DFT results

* reaction Ru(chd)(CO)3* + O* → Ru(chd)(CO)2* + CO2* on Ru(10-11), chd: 1,3-cyclohexadiene: RPBE//rev-vdW-DF2 (remark: only an estimate, as no saddle converged) activation energy Ea (reference: reactants adsorbed separately) 1.64 eV
* surface step MoCl5* + Al* → MoCl4* + AlCl* on the (321) face of molybdenum: r2SCAN+rVV10//rev-vdW-DF2 (remark: the same calculation in rev-vdW-DF2 missed its lab check; the barrier may be far too high, as the path may not begin at the reactant's lowest pose) activation energy Ea (reference: reactants adsorbed separately) 0.96 eV